DFT results

## cubic Rb2O(110) on orthorhombic Sb2Se3(100), lattice match 2
r2SCAN+rVV10 with HSE06 band edges results
valence band step from Sb2Se3 to Rb2O: 0.581 eV
conduction band step from Sb2Se3 to Rb2O: 1.99 eV

## monoclinic HfZrO4(10-2) [ferroelectric hafnia (210)] on hexagonal GaN(11-20)
r2SCAN+rVV10 with HSE06 band edges results
valence band step from GaN to HfZrO4: -1.45 eV
conduction band step from GaN to HfZrO4: 1.07 eV